Computed values

## alpha-quartz silicon(IV) oxide, C_{Si}–Ga_{Si} pair, charge 0, spin 1/2, about C1 symmetry, nucleus: O with 1 Si at 1.66 Å, with the most spin
HSE06 hybrid DFT results
a_iso(¹⁷O): -37.9 MHz
electron–nuclear dipolar coupling constant T for ¹⁷O (A∥ = A_iso + 2T): -135 MHz
¹⁷O quadrupolar coupling constant C_Q: -15.9 MHz
quadrupole asymmetry parameter: 0.47
net spin within the atom's Voronoi cell: 0.932 electrons
atomic s spin population ρ_s (PAW sphere): 0.012 electrons

## baddeleyite-type hafnium dioxide, Ni_{i}, charge +1, spin 1/2, about Ci symmetry, nucleus: O with 4 Hf at 2.14 to 2.28 Å, 2.68 Å from the atom with the most spin, mean of 2 alike
HSE06 hybrid DFT results
a_iso(¹⁷O): 3.54 MHz
electron–nuclear dipolar coupling constant T for ¹⁷O (A∥ = A_iso + 2T): -0.25 MHz
¹⁷O quadrupolar coupling constant C_Q: -0.91 MHz
quadrupole asymmetry parameter: 0.77
net spin within the atom's Voronoi cell: -0.005 electrons
integrated p spin density inside the atomic PAW sphere: -0.001 electrons